First-principles data

wurtzite Zn0.67Mg0.33O with Sr on 4.17% of the cation sites (stress-free, one quasi-random Zn30Mg16Sr2O48 cell) was studied in DFT (r2SCAN) (remark: not checked against measurements), where its static permittivity perpendicular to c (at fixed strain) equals 7.45 and its static permittivity along c (at fixed strain) equals 8.56.
nickel silicide (NiSi2) (space group Fm-3m) was studied in DFT (r2SCAN), where its bulk density of states at the Fermi level equals 0.272 states/(eV atom).
Within B3LYP-D4/C-PCM with no outer waters, aqueous-phase [NiCl2(H2O)4] (octahedral, spin multiplicity 3) is found to have a O-H bond length of the most positive H of 0.972 Å, a zero-point energy of 263.6 kJ/mol and a coordination number of Ni of 6.
H interstitial in amorphous Ga-Zn-O (Ga:Zn = 2:1) (averaged across samples) was studied in HSE06 (relaxed in HSE06) + transition-state theory with r2SCAN prefactors (remark: a learned potential made the glass; the activation energy is too high, to judge by measurements), where its log10 of the defect's diffusivity in cm²/s (at 100 °C, Fermi level at the conduction band minimum, with trapping at charge -1) equals -19.2, its log10 of the defect's diffusivity in cm²/s (at 200 °C, Fermi level at the conduction band minimum, with trapping at charge -1) equals -15.4, its log10 of the defect's diffusivity in cm²/s (at 300 °C, Fermi level at the conduction band minimum, with trapping at charge -1) equals -12.9 and its log10 of the defect's diffusivity in cm²/s (at 400 °C, Fermi level at the conduction band minimum, with trapping at charge -1) equals -11.2.
an O vacancy with added N near the interface of amorphous HfO2 on amorphous InGa3Zn2O8 (0.1 Å into the amorphous HfO2 from interface 2) was studied in hybrid DFT (HSE06) (remark: one site in one model; the glass itself may hold the carrier; includes a wider rearrangement of the stack; its depth differs with its charge; this method missed its lab check), where its transition level above valence band of amorphous InGa3Zn2O8 (+4/+1) equals 2.01 eV.
Within ωB97M-V/SMD//B3LYP-D4 with 12 explicit outer waters, aqueous-phase [CoCl2(H2O)4] (six-coordinate octahedral, total spin 3/2) is found to have a total intrinsic atomic orbital charge on the outer waters of 0.18 e.
Within DFT (PBEsol), the band of the O-H stretch of weakly hydrogen-bonded OH bonded to Si (one mode per cell) at the reacting site before the step O-H* + GaMe3 → O-GaMe2* + CH4 on α-cristobalite SiO2(101) slab bearing 4.9 single silanols (≡Si-OH) per square nanometer of surface (A_cell = 1.6 nm²) is found to have a mean length of the stretching bonds of 0.985 Å.
the gas-phase insertion SiCl(CH3)3 + SiCl2 → CH3Si(CH3)2SiCl3 was studied in transition-state theory with Eckart tunneling on CCSD(T)//ωB97X-D3(BJ) (remark: the same calculation in ωB97M-V missed its lab check on rates; may be far slower at low pressure), where its log10 of the rate constant in cm³ molecule⁻¹ s⁻¹ (100 °C, high-pressure limit) equals -23.5, its log10 of the rate constant in cm³ molecule⁻¹ s⁻¹ (200 °C, high-pressure limit) equals -21.8, its log10 of the rate constant in cm³ molecule⁻¹ s⁻¹ (300 °C, high-pressure limit) equals -20.6 and its log10 of the rate constant in cm³ molecule⁻¹ s⁻¹ (400 °C, high-pressure limit) equals -19.7.
Within DFT (r2SCAN), N_O in amorphous In-Zn oxide (In:Zn = 1:1) (remark: a learned potential made the glass; not checked against measurements, and a related check on crystals missed; a single hole may be bound too weakly) is found to have a standard deviation over sites of the effective correlation energy U of 0.45 eV.
A C atom (in C2H4O2; bonded to 2 O and C, and to Si of the surface) of reacted acetic acid (inserted into a surface Si-Si bond) on Si(100)(2×1) with 0.5 ML OH and 0.5 ML H paired on each dimer, with OH confined to one side of the row (coverage = 0.85/nm2) was studied in r2SCAN ΔSCF on r2SCAN+rVV10 geometries (remark: other products may be lower), where its core-level C 1s binding energy (from the vacuum level of the adsorbate-free surface, calibrated to one measured line) equals 291.72 eV.
Dicobalt hexacarbonyl tert-butylacetylene adsorbed on clean ruthenium (0001) surface (slab cell with a surface area of 1.01 nm²) was studied in transition-state theory on r2SCAN+rVV10 (remark: the adsorbed molecule has a nearly broken bond), where its Arrhenius activation energy of molecular desorption (250 °C) equals 7.37 eV, its log10 of the prefactor of molecular desorption in s⁻¹ (250 °C) equals 23.2, its log10 of the rate constant of molecular desorption in s⁻¹ (150 °C) equals -64.7, its log10 of the rate constant of molecular desorption in s⁻¹ (250 °C) equals -47.8, its log10 of the rate constant of molecular desorption in s⁻¹ (350 °C) equals -36.5 and its log10 of the rate constant of molecular desorption in s⁻¹ (450 °C) equals -28.3.
Within DFT (r2SCAN), SnO2 (P42/mnm) doped on the Sn site at an atomic ratio W/(W+Sn) of 4.17% (1.1×10²¹ cm⁻³) (periodic neutral impurities, r2SCAN lattice of the undoped host, spin-orbit coupling neglected) (remark: not checked against measurements; dopant states pin the Fermi level, so the carrier count is an estimate) is found to have a shift of the valence band edge on doping (aligned at the host's cores) of -0.043 eV, a spectral weight kept by the valence band edge of 99 %, a share of the valence band edge on W of 0.0 %, a spin splitting of the valence band edge (minority minus majority) of 0.000 eV, a shift of the conduction band edge on doping (aligned at the host's cores) of 0.094 eV and a spectral weight kept by the conduction band edge of 82 %.
the F-loss channel forming OF⁻ in DEA to gaseous OF2 was studied in ωB97M-V//ωB97X-D3(BJ) (remark: not checked against measurements), where its thermochemical threshold energy at 0 K equals -0.54 eV.
Within B2GP-PLYP-D3(BJ)//ωB97X-D3(BJ), the gas-phase dissociative ionization e⁻ + RhH(chd) → Rh(chd)⁺ + H + 2 e⁻ (chd: 1,3-cyclohexadiene) (remark: not checked against measurements) is found to have a thermochemical threshold energy at 0 K of 8.68 eV.
the aqueous cleavage of the Sn-O bond of Sn(CH3)(OH)2-OSn(OH)2CH3 (a cluster model of a tin-oxo resist) by HF with H3O⁺ (1 M pre-complexed etchant, +3 explicit H2O, new metal-ligand bond forms first) was studied in PBE0-D3(BJ)/SMD//B3LYP-D4 (remark: this method missed its lab check; includes the metal's uptake of water; the metal may hold too few waters; forms with a further bridge, which can be much lower, were left out), where its Gibbs energy of the reactant complex relative to the separated reactants (25 °C) equals -47.6 kJ/mol, its Gibbs energy of the first transition state relative to the separated reactants (Sn-F forms, 25 °C) equals -18.0 kJ/mol, its Gibbs energy of the intermediate relative to the separated reactants (with the bond whole and a new group other than water on the metal, 25 °C) equals -72.0 kJ/mol, its Gibbs energy of the second transition state relative to the separated reactants (Sn-O breaks, 25 °C) equals -32.9 kJ/mol and its Gibbs energy of the product complex relative to the separated reactants (25 °C) equals -52.7 kJ/mol.
An O atom (bonded to 2 In and 1 Ga at 1.87 to 2.21 Å) in amorphous oxide with a metal composition of In:Ga:Zn = 2:1:1 (undefected host, quenched structure no. 7) was studied in HSE06 on r2SCAN geometries (remark: such values missed their lab check; a learned potential made the glass), where its quadrupole coupling C_Q of ¹⁷O equals 6.27 MHz.
Pca2₁ ZrO2 with 6.25% Mn on cation sites, compensated by vacancies on 3.12% of O sites (relaxed lattice parameters and positions (zero stress), one Zr30Mn2O62 SQS, no configurational averaging) was studied in DFT (LDA) (remark: not checked against measurements), where its mean optical permittivity equals 5.56.
Within PBE0-D3(BJ)//ωB97X-D3(BJ), the gas-phase dissociative ionization e⁻ + TiCp(OH)3 → Ti(OH)3 + Cp⁺ + 2 e⁻ (remark: not checked against measurements) is found to have a thermochemical threshold energy at 0 K of 11.11 eV.
a free-standing (101) film of 8 cation layers cut from polar orthorhombic (Pca21) HfO2 (polar axis c, with 1 NH3 taken up on each face per 36 Å² cell) was studied in one-shot HSE06 on r2SCAN+rVV10 orbitals and geometries (remark: not checked against measurements; it may have no barrier to the lower form; sensitive to the arrangement of H; only metastable), where its change in ionisation energy from the bare film (from the bulk band edge, mean of both faces) equals -0.21 eV.
Within transition-state theory on HSE06-D3(BJ)//r2SCAN+rVV10, the reaction As (adatom) + Si (top layer) → As (top layer) + Si (adatom) (an adatom's exchange into the top layer) on clean Si(001)-2×1, strained by −3.0% in its plane (2.22 nm² cell) (remark: not checked against measurements; a bare dimer is flat rather than buckled in some state) is found to have a log10 of the rate constant of crossing the barrier in s⁻¹ (400 °C) of 4.5, a log10 of the rate constant of crossing the barrier in s⁻¹ (600 °C) of 6.4, a log10 of the rate constant of crossing the barrier in s⁻¹ (800 °C) of 7.6 and a log10 of the rate constant of crossing the barrier in s⁻¹ (1000 °C) of 8.4.
Within harmonic transition-state theory on optB88-vdW//rev-vdW-DF2, CH3C(O)O(ads) → CH3CO(ads) + O(ads) on the Ir(111) surface (remark: the same calculation in rev-vdW-DF2 missed its lab check on barriers) is found to have a log10 of the forward rate constant in s⁻¹ (200 °C) of -2.3, a log10 of the forward rate constant in s⁻¹ (300 °C) of 0.2, a log10 of the forward rate constant in s⁻¹ (400 °C) of 2.0 and a log10 of the backward rate constant in s⁻¹ (300 °C, per site at unit coverages) of 3.3.
Pt (space group Fm-3m) (in shear on (111) along [-1-12], other stresses relaxed) was studied in DFT (PBEsol) (remark: the same calculation in r2SCAN missed its lab check; sensitive to the electronic smearing; in r2SCAN an instability sets in before the peak), where its ideal shear strength (first peak of the true stress) equals 6.25 GPa.
Within DFT (r2SCAN), substitutional Mg on the Ru site at the Σ3 (112)[1-10] symmetric tilt grain boundary of CsCl-type RuAl (Ru substitutional site, 1.3 Å off the boundary plane, 1 solute/0.87 nm²) (remark: not checked against measurements; the host has moments that may be an artifact) is found to have a segregation energy from a substitutional site in bulk RuAl (negative if bound) of -0.42 eV.
The etch step *PH + HI(g) → I (on 1 P) + *PH-H (HI splitting its H-I bond) on InP(100)-(2×2), ending in P dimers with one H each (A = 1.39 nm² per surface cell) was studied in rev-vdW-DF2//r2SCAN+rVV10 (remark: not checked against measurements; other bonds change too), where its energy of the same dissociation (from the separated reactants to its lowest product found, which may be bonded otherwise than in the equation) equals -1.26 eV.